Computed values

Within RPBE+D4, O diffusion along the coincidence interface of Ir(111) with two sheets of graphene (near-coincidence match of 13:16 surface cells, in-plane rotation 13.9°, misfit accommodated by straining graphene -0.5% and -0.5%) (remark: the same calculation in r2SCAN missed its lab check; an idealized interface) is found to have a barrier to interstitial diffusion of O along [-101] of 0.76 eV and a barrier to interstitial diffusion of O along [1-21] of 0.76 eV.